Calculated properties

An O atom (neighbours Ga at 1.82 Å (which has 4 O), Ga at 1.84 Å (5 O), In at 2.14 Å (6 O)) in amorphous In-Ga oxide (In:Ga = 3:1) (defect-free, quenched sample 7, 1 eV broadening, energy scale calibrated to ZnO's measured peak) was studied in r2SCAN with half a core hole (remark: not checked against measurements; a learned potential made the glass), where its peak absorption cross section at the oxygen K edge (1st peak out of 2) equals 1.44 Mb and its maximum cross-section σ$_{max}$ of O K-edge absorption peak 2 of 2 equals 0.80 Mb.
cation–anion codoped Pca2₁ ZrO$_{2}$ (La on 3.12% of cation sites, Cl on 1.56% of anion sites) (unstressed, a single quasi-random Zr$_{31}$LaO$_{63}$Cl supercell, uniform P reversal in which polar and spacer layers trade places) was studied in PBEsol (remark: not checked against measurements), where its energy of the polarization-reversed state with respect to the starting state, for a fixed dopant arrangement equals 28.6 meV per formula unit and its P$_{sp}$ (half the switching charge along c) equals 49.3 μC/cm².
the reaction SiH$_{2}$I$_{2}$* → SiHI$_{2}$* + H* on Si-terminated PtSi(011) (axes b < a < c) precovered with 17.7 Pt per nm² (surface cell area 1.58 nm²) was studied in rev-vdW-DF2 (remark: this method missed its lab check on clean surfaces' barriers; a pose with a barely broken bond is lower; an adsorbed state may be short-lived; the saddle is mainly another motion than the bond's breaking), where its activation energy of the reverse reaction from the separately adsorbed products equals 1.20 eV.
cyclo[C(CC)CCHCHCH] adsorbed on Al/Ru-terminated RuAl(110) was studied in RPBE//rev-vdW-DF2 (remark: the same calculation in rev-vdW-DF2 missed its lab check), where its energy of formation from CH$_{4}$(g) and H$_{2}$(g) equals 10.19 eV.
Within CCSD(T)//ωB97X-D3(BJ), the fragmentation of an isolated GeCl$_{3}$(OSiH$_{3}$) molecule into GeCl$_{3}$⁻ and SiH$_{3}$O upon electron attachment (remark: not checked against measurements) is found to have a thermochemical threshold E$_{th}$(0 K) of 0.68 eV.
An O atom (bonded to 2 In and 1 Ga; 3.91 Å from the defect) at interstitial H (charge -1; as H on metal; nearest metals Zn at 1.8 Å, In at 1.9 Å, Ga at 2.9 Å, Zn at 2.9 Å and In at 3.1 Å) in non-crystalline In–Ga–Zn oxide with [In]:[Ga]:[Zn] = 1:4:1 was studied in HSE06 on r2SCAN geometries (remark: such values missed their lab check; a learned potential made the glass; usually not the lowest form at this charge), where its ¹⁷O NMR quadrupolar coupling parameter C_Q equals 5.62 MHz.
OH* on Rh(100) (surface cell area 1.16 nm²) was studied in optB88-vdW//rev-vdW-DF2 (remark: lies above a mixture of thinner and denser layers in rev-vdW-DF2), where its ΔE$_{f}$ per adsorbate at 5.2 nm^-2 vs. H$_{2}$O(g) and H$_{2}$(g), mean equals -0.54 eV and its ΔE$_{f}$ per adsorbate at 8.6 nm^-2 vs. H$_{2}$O(g) and H$_{2}$(g), mean equals -0.43 eV.
The band of the Hf-F stretch of F bonded to Hf and Mo (mixed with the skeletal bend at Mo bonded to five F and two O; Hf-O stretch of OH bonded to two Hf; the lower in wavenumber of 2 such; one mode per cell) at the reacting site before the step O-MoF5* + H2O → O-MoF4(OH)* + HF (earlier: MoF6 binds at O-H and loses F as HF) on hydroxylated monoclinic HfO2(-111), with 2.3 terminal OH and 2.3 bridging OH per nm² (1.3 nm² cell) was studied in r2SCAN+rVV10 (remark: such values missed their lab check in r2SCAN+rVV10; other bonds also changed, which the equation doesn't show; less sure, as it couples to atoms that were held), where its harmonic wavenumber equals 416 cm⁻¹ and its ν̃_harm with H replaced by ²H equals 417 cm⁻¹.
Ta substituting for W in an isolated 2H-WS$_{2}$ monolayer biaxially stretched by 2% was studied in dielectric-dependent range-separated hybrid r2SCAN (remark: a charge is only barely stable), where its stable charge state at midgap Fermi level equals -1 e, its largest stable q (signed) equals 1 e and its lowest stable charge state equals -1 e.
The V$_\text{O}$-N$_\text{O}$ complex in rhombohedral lanthanum aluminate (most favourable atomic arrangement for each defect charge) was studied in HSE06 (remark: rough, as the host's stress is far from linear; not checked against measurements), where its shift of the defect formation energy on -1.5% hydrostatic volume change, q = -1, Fermi level pinned at the valence band maximum equals 24 meV, its shift of the defect formation energy on +1.5% hydrostatic volume change, q = -1, Fermi level pinned at the valence band maximum equals -29 meV, its ΔE$_{form}$ (+2% biaxial strain, (001) plane, q = -1, E$_{F}$ at VBM) equals -141 meV, its ΔE$_{form}$ (-1% strain, uniaxial stress ∥ [100], q = -1, E$_{F}$ at VBM, most stable orientation) equals -115 meV and its ΔE$_{form}$ (+1% strain, uniaxial stress ∥ [100], q = -1, E$_{F}$ at VBM, most stable orientation) equals -74 meV.
Within r2SCAN+rVV10, Hf$_{0.25}$Zr$_{0.75}$O$_{2}$ (polar orthorhombic Pca2₁) doped with Sc on 12.5% of the cation sublattice and charge-balanced by vacancies on 3.12% of O sites (unstressed, a single quasi-random Zr$_{21}$Hf$_{7}$Sc$_{4}$O$_{62}$ supercell, uniform P reversal in which polar and spacer layers trade places) (remark: this method missed its lab check; real films switch at far lower fields) is found to have an intrinsic E$_{c}$ from the steepest slope of the path (forward) of 8.6 MV/cm and an ideal coercive field from the steepest point of the switching energy profile, backward of 3.9 MV/cm.
Within detailed balance with unit sticking on optB88-vdW//rev-vdW-DF2, HiPr-amd adsorbed on Al/Cu-terminated η2-CuAl(001) (axes b < c < a) (HiPr-amd: N,N'-diisopropylacetamidine) (remark: the same calculation in rev-vdW-DF2 missed its lab check on binding energies) is found to have a log10 k$_{des}$(200 °C) in s⁻¹ of -2.6, a log10 k$_{des}$(300 °C) in s⁻¹ of 1.4 and a log10 k$_{des}$(400 °C) in s⁻¹ of 4.2.
A surface Ti atom (bonded to 5 N, and to Si of the adsorbate; level with the adsorbate-free surface's top heavy atom) beside the adsorbed product of the step SiH2I2 → SiH2I* + I* on bare TiN(100) (coverage 0.86 per nm²) was studied in RPBE ΔSCF on r2SCAN+rVV10 geometries (remark: its lab check passed, but had no case like this; the program warned about the relaxation's electronic state; its calibration, in a metal, may not carry over; the product may have lower forms), where its Ti 2p3/2 core-level binding energy relative to E$_{F}$ (calibrated against one experimental peak) equals 454.82 eV.
Within HSE06, the C$_\text{O}$-C$_\text{O}$ complex in baddeleyite (zirconia) (charge -1, spin 1/2, on the O site with 4 Zr at a mean 2.21 Å and the O site with 3 Zr at a mean 2.09 Å, about C1 symmetry, nucleus: Zr with 6 O at 2.11 to 2.21 Å and 1 C at 2.41 Å, 2.95 Å from the atom with the most spin) (remark: not checked against measurements; this charge is never the stable one) is found to have a C$_{Q}$(⁹¹Zr) of -20.2 MHz and an EFG asymmetry parameter η of 0.30.
Within r2SCAN, an Ir$_\text{i}$ center in molybdenum disilicide (MoSi$_{2}$) (space group I4/mmm) is found to have a Bader charge on Ir of -3.18 e, a magnetic moment on the Ir atom of 0 μB, a defect relaxation volume of 28.4 Å^3, a nearest Ir–Si separation of 2.17 Å and a nearest Ir–Mo separation of 2.68 Å.
An ordered alloy formed by replacing 1 out of every 16 Mo atoms with Cu in molybdenum (Mo) (space group Im$\bar{3}$m) (neutral Mo$_{15}$Cu supercell, space group Pm-3m, uniaxial tension along [100], transverse stresses relaxed) was studied in PBEsol (remark: not checked against measurements; earlier instabilities weren't tested), where its theoretical tensile strength, taken at the first true-stress peak equals 23.9 GPa, its engineering strain at the peak of the tensile stress–strain curve equals 11.9 % and its change in ideal tensile strength relative to the pure host equals -20.8 %.
Within r2SCAN, heavily Si-doped In$_{2}$O$_{3}$ (Ia-3) with 1.56% substitution on the In sublattice (4.8×10²⁰ cm⁻³) (dopants neutral and periodically repeated, 6-fold coordinated by O, cell held at the undoped r2SCAN lattice, Wyckoff site symmetry -3) (remark: not checked against measurements; another form is close in energy, and other methods may prefer it) is found to have an avg. NN bond length at the Si atom of 1.861 Å, a Si displacement from the substitutional site of 0.00 Å, an average distance from the original host atom to its nearest neighbors before substitution of 2.183 Å, an average linear lattice strain if the cell were allowed to relax of -0.175 %, a (Δa/a)/N$_{dopant}$ of -3.67 Å^3 and a theoretical lattice-strain component of ΔE$_{g}$ upon doping of 0.030 eV.
Within G0W0@ωB97X-D3(BJ)//ωB97X-D3(BJ), gaseous IrMeCl2 (name: dichloro(methyl)iridium) (remark: not checked against measurements) is found to have an ionization energy of occupied level 19, counted from the highest, degenerate levels grouped of 24.6 eV and an ionization energy of occupied level 20, counted from the highest, degenerate levels grouped of 25.3 eV.
the gas-phase abstraction Ir(cod)Cp + H → Ir(cyclo[CH2CH2CHCHCH2CHCHCH])Cp + H2 (cod: 1,5-cyclooctadiene) was studied in PBE0-D3(BJ)//ωB97X-D3(BJ) (remark: the same calculation in ωB97M-V missed its lab check on activation energies), where its enthalpy of the doublet transition state relative to the separated reactants at 298 K equals 0.9 kJ mol⁻¹.
Within r2SCAN+rVV10, an Au$_\text{i}$ center in rhombohedral indium monoselenide (remark: a lower state may be missing; the spin is unsure) is found to have an unpaired electron number in the q = +1 state of 0.0, an unpaired electron number in the q = 0 state of 1, an unpaired electron number in the q = -1 state of 0.0 and an Au local moment for q = 0 (PAW sphere) of 0.13 μB.
The P$_\text{Si}$-N$_\text{C}$ complex in 4H-silicon carbide (4H polytype, charge 0, Cs symmetry, local vibrational mode: the 2nd highest of 3, mostly of atoms other than the defect's P and N, in a phonon gap) was studied in PBEsol at r2SCAN's lattice (remark: its lab check passed, but had no case like this), where its harmonic wavenumber equals 690 cm⁻¹.
Within RPBE on r2SCAN geometries, an extra P atom in amorphous Ta4N5 (relaxed from the largest voids, mean over sites) (remark: not checked against measurements; a learned potential made the glass; an estimate, as the glass settled further at some sites) is found to have a solution energy with bulk phosphorus as the reference state of 0.12 eV.
Within r2SCAN+rVV10, the reaction SH* → S* + H* (decomposition of an adsorbed fragment; the group's H moves to a surface Ge atom that is bonded to its site, and its S atom bonds to a surface Ge atom that is two bonds from its site) at neighbouring atoms of two dimers in one row (Ge-SH and Ge-H) on otherwise clean germanium (001)-(2×1) surface (2.56 nm² surface cell) (remark: a state with two lone dangling bonds may have a lower, spin-polarized form) is found to have a d(H-Ge) of the new bond, product of 1.54 Å and a d(S-Ge) of the new bond, product of 2.37 Å.
Within HSE06 ΔSCF on r2SCAN+rVV10 geometries, a surface Si atom (bonded to H and 2 Si, and to C of the adsorbate; 1.4 Å below the adsorbate-free surface's top heavy atom) beside reacted CH2 (inserted into a surface Si-Si bond) on OH- and H-passivated Si(100)-2×1 (one of each per dimer, OH lining one side of the row and H the other) (areal coverage of 0.85 per square nanometer) (remark: the surface is metastable, as it has a lower form; other products may be lower) is found to have a Si 2p3/2 binding energy (referenced to the vacuum level of the adsorbate-free surface, calibrated to one measured line) of 104.17 eV and a Si 2p3/2 chemical shift referenced to the substrate's own Si 2p3/2 line of 0.49 eV.